Calculated properties

Calculations on Sc₃FeO (Pm3̄m) with MACE-MPA-0 (machine-learned potential) yield an ω_max(Γ) of the simulation cell of 340.8 cm⁻¹.

With DFT (PBEsol), we obtain for KNaAg₂C₄N₄ (P2/m) an ω_max(Γ) of the simulation cell of 2174 cm⁻¹ and a mixing enthalpy with respect to R3̄m NaAgC₂N₂ and R3̄m KAgC₂N₂ of 6.511 meV/atom.

With r2SCAN+rVV10, we obtain for PbHgS₂ (P2₁/m) (with the lattice vectors of PbSnS₂) an ω_max(Γ) of the simulation cell of 251.4 cm⁻¹.

With GFN1-xTB (tight binding), we obtain for rock salt InAs (Fm3̄m) an ω_max(Γ) of the simulation cell of 213.1 cm⁻¹.

Calculations on Li2V2SeS5 (P1) with hybrid DFT (HSE06) yield an ω_max(Γ) of the simulation cell of 572.6 cm⁻¹ and a mixing enthalpy with respect to Cm LiVSe₃ and Cm LiVS₃ of -3.435 meV/atom.

Calculations on CuAlS₂ (P4₂/m) with r2SCAN+D4 yield an ω_max(Γ) of the simulation cell of 517.0 cm⁻¹.

Calculations on KNaTeBr₄Cl₂ (C2) with DFT (r2SCAN) yield an ω_max(Γ) of the simulation cell of 246.4 cm⁻¹ and a mixing enthalpy with respect to P312 KNaTeBr₆ and P312 KNaTeCl₆ of -0.188 meV/atom.

Calculations on YbAg2Si2 (Fmmm) with PET-OMat-S (machine-learned potential) yield an ω_max(Γ) of the simulation cell of 488.8 cm⁻¹.

Calculations on Cs₂Sb₂SSe₃ (P1) with hybrid DFT (HSE06) yield an ω_max(Γ) of the simulation cell of 334.4 cm⁻¹.

With DFT (PBEsol), we obtain for SrPt₄Ag (F4̄3m) an ω_max(Γ) of the simulation cell of 231.5 cm⁻¹, a polycrystalline Poisson's ratio ν (Hill average) of 0.323, a longitudinal wave velocity of the polycrystalline aggregate of 4.081 km/s, a vt (polycrystal) of 2.086 km/s and a Debye characteristic temperature from elastic data of 265.2 K.

Calculations on CoGa₂Se₄ (I4̄2m) (-1.5% equibiaxial strain in (001)) with hybrid DFT (HSE06) yield an ω_max(Γ) of the simulation cell of 302.1 cm⁻¹, a highest spin moment of any atom of 2.582 μB, a strain-induced change in total energy of 2.811 meV/atom and a half-trace of the in-plane stress tensor (compression negative) of -1.293 GPa.

Calculations on SrNiIn₃ (Fmm2) with MACE-MPA-0 (machine-learned potential) yield an ω_max(Γ) of the simulation cell of 203.8 cm⁻¹.

With DFT (r2SCAN), we obtain for MgPb2SnSe3S (Pm) an ω_max(Γ) of the simulation cell of 210.9 cm⁻¹ and a mixing enthalpy with respect to P2/m MgPb₂SnS₄ and P2/m MgPb₂SnSe₄ of 2.627 meV/atom.

With hybrid DFT (HSE06), we obtain for Lu₃InGaN₅ (Imm2) an ω_max(Γ) of the simulation cell of 633.7 cm⁻¹.

With PET-OMat-S (machine-learned potential), we obtain for CaRuP (P4/nmm) an ω_max(Γ) of the simulation cell of 369.3 cm⁻¹.

With DFT (PBEsol), we obtain for Cs₄Sn₄BrCl₁₁ (Pm) an ω_max(Γ) of the simulation cell of 267.0 cm⁻¹.